Calculated properties

Crystal; Space group; Method; Result
C14H14N2S3; P-1, No. 2; r2SCAN+rVV10; "elastic constant (C45) 0.3 GPa; elastic constant (C46) -0.5 GPa; elastic constant (C56) 0.1 GPa"
Pb6B10O21; P-1, No. 2; DFT-r2SCAN; "elastic constant (C24) 25.5 GPa; elastic constant (C25) -9.5 GPa; elastic constant (C26) -1.0 GPa; elastic constant (C34) 17.9 GPa; elastic constant (C35) -9.9 GPa; elastic constant (C36) -9.4 GPa"
SrSn(AsO4)2; C2/m, No. 12; DFT-r2SCAN; "elastic constant (C44) 53.2 GPa; elastic constant (C55) 40.4 GPa; elastic constant (C66) 32.0 GPa; elastic constant (C15) -19.1 GPa; elastic constant (C25) -16.6 GPa; elastic constant (C35) -14.9 GPa"
Ca2CoIrO6; P2_1/c, No. 14; r2SCAN+U; "elastic constant (C44) 85.0 GPa; elastic constant (C55) 69.1 GPa; elastic constant (C66) 57.5 GPa; elastic constant (C15) 6.0 GPa; elastic constant (C25) -2.2 GPa; elastic constant (C35) 4.3 GPa"